First-principles data

Au3Ag2Ti4C3 (P6_3/mmc)
functional: r2SCAN
mass per unit volume: 10.22 g/cc
signed distance to the hull of all other phases (positive above): 9 meV per atom
crystal binding energy relative to isolated atoms: 5.40 eV per atom
DOS at the Fermi level: 0.31 per eV per atom